Simulation summary

| crystal | symmetry | case | functional | remark | result |
|---|---|---|---|---|---|
| SnSi5C2Ge4 | P1 | - | GFN1-xTB (tight binding) | - | density of states within about 0.4 eV of the Fermi level 0.149 states/eV per atom |
| intermetallic PtAg<sub>5</sub> | P4/mmm | V<sub>Pt</sub><sup>×</sup>, supercell size: 24 atoms | DFT-HSE06 | - | density of states within about 0.4 eV of the Fermi level 0.266 states/eV per atom |
| Cr3Ge | Pm-3n | Al substituting for Ge, 1 in 8 | OFR2 | - | density of states within about 0.4 eV of the Fermi level 0.743 states/eV per atom |
| ruthenium zinc gallium germanide (Ru<sub>4</sub>Zn<sub>2</sub>GaGe) | P4/mmm | - | DFT-PBEsol | - | density of states within about 0.4 eV of the Fermi level 0.992 states/eV per atom |
| B2 nickel monoaluminide | Pm-3m | Bi<sub>Ni</sub>, on 1 of 16 sublattice sites | DFT (LDA) | - | density of states within about 0.4 eV of the Fermi level 0.360 states/eV per atom |
| B1 titanium(IV) carbide | - | - | rev-vdW-DF2 | - | density of states within about 0.4 eV of the Fermi level 0.162 states/eV per atom |
| theta-Al2Cu | I4/mcm | Zr substituting for Al, 3.12% Zr | DFT-r2SCAN | - | density of states within about 0.4 eV of the Fermi level 0.273 states/eV per atom |
| Zr6MnSi2 | P31m | - | DFT (LDA) | - | density of states within about 0.4 eV of the Fermi level 1.075 states/eV per atom |
| titanium zinc germanide (Ti<sub>4</sub>ZnGe<sub>7</sub>) | I-4m2 | Si<sub>Ge</sub> (site 3 of 5), 14.3% Si doping | SCAN | - | density of states within about 0.4 eV of the Fermi level 0.368 states/eV per atom |
| manganese germanide (Mn<sub>2</sub>Ge) | P6<sub>3</sub>/mmc | Sb<sub>Ge</sub>, on 1 of 12 sublattice sites | HSE12s | - | density of states within about 0.4 eV of the Fermi level 0.398 states/eV per atom; spin polarisation near the Fermi level -40.75 %; net spin moment of the cell 84.6 μB; largest spin moment on one atom 3.761 μB |
| intermetallic La<sub>2</sub>CuGa<sub>4</sub>Al<sub>3</sub> | P-4m2 | V<sub>La</sub><sup>×</sup>, supercell size: 30 atoms | DFT (LDA) | doubtful: the average over energy may be far from the value at the Fermi level itself, and can even change the other way | density of states within about 0.4 eV of the Fermi level 0.309 states/eV per atom |
| intermetallic Ag<sub>2</sub>Al | P2/m | Li<sub>Ag</sub> (next to 10 Ag and 2 Al), on 1 of 16 sublattice sites | DFT-r2SCAN | doubtful | density of states within about 0.4 eV of the Fermi level 0.251 states/eV per atom |